GeSnO<sub>4</sub> in P-42<sub>1</sub>m by GGA-PBEsol (remark: doubtful) -> low-frequency dielectric constant 14.5
chalcopyrite lithium indium telluride by r²SCAN -> harmonic average of the effective mass of holes over crystal directions 0.389 m_e, Voigt–Reuss–Hill shear modulus 11.80 GPa, aggregate Young's modulus Y (VRH) 30.75 GPa, stiffness matrix element C11 34.67 GPa, stiffness matrix element C12 19.08 GPa
NiPd<sub>2</sub>B<sub>3</sub> in Cmcm, uniaxially strained by +3% along [010], zero transverse strain by CHGNet 0.3.0 (machine-learned potential) -> energy relative to the unstrained structure 6.784 meV atom⁻¹, uniaxial stress σ (positive in tension) 7.102 GPa
P4Te3 in R-3m by DFT-LDA -> ΔE<sub>f</sub> 0.16 eV/atom